Zinc as a solute on the (111) face of cubic Cu [No. 225] (unreconstructed stepped (332) slab, type-B close-packed step edge with a triangular microfacet, terraces 11.7 Å across, terrace-adsorbed Zn in the fcc hollow position, 7.6 Å of step per adatom) was studied in PBEsol, where its height above the unrelaxed terrace equals 1.86 Å and its shortest Zn-Cu distance equals 2.41 Å. Within PBEsol, cobalt as a solute on the (0001) face of hexagonal Ru [No. 194] (Co replacing a surface-layer Ru atom halfway across the terrace, one for every 8.1 Å of step, close-packed, square-faceted A step on unreconstructed vicinal (01-19) with alternating A and B steps an average of 10.5 Å apart) is found to have a height above the unrelaxed terrace of -0.14 Å and a shortest Co-Ru distance of 2.50 Å.